Simulation summary

Compound; Symmetry; Functional; Formation enthalpy [eV per atom]
HfTiNbSn; P4mm; r2SCAN+SOC; -0.3